DFT results

At the HSE06-D3(BJ) on r²SCAN+rVV10 geometries level, one H<sub>2</sub>S molecule on an unsupported monolayer of h-BN perforated by an 16-atom pore with the four-ring pyrene geometry and 10 singly H-capped rim atoms (weakly bound in the physisorption well above the upper face, relaxed defect asymmetric between its faces) shows a computed zone-center energy gap in a periodic sheet of 122 atoms of 5.70 eV. According to transition-state theory on r²SCAN+rVV10, the reaction GeH3SiH3(g) + H* → GeH3* + SiH4(g) (exchange with a surface group; the molecule's Ge atom gives one of its own H atoms to the leaving group, and takes the surface's) at a surface Si atom on H-covered Si(001)-2×1 (2.36 nm² cell) (remark: not checked against measurements) has a log10 of the barrier-crossing rate in s⁻¹ per vacant site from the gas phase at 400 °C and 1 Torr of -7.0, a log10 of the barrier-crossing rate in s⁻¹ per vacant site from the gas phase at 600 °C and 1 Torr of -4.7, a log10 of the barrier-crossing rate in s⁻¹ per vacant site from the gas phase at 800 °C and 1 Torr of -3.3, a log10 of the barrier-crossing rate in s⁻¹ per vacant site from the gas phase at 1000 °C and 1 Torr of -2.3, a log_10 k(400 °C) for barrier crossing by the adsorbed reactant (k in s⁻¹) of 1.8 and a log_10 k(600 °C) for barrier crossing by the adsorbed reactant (k in s⁻¹) of 4.4.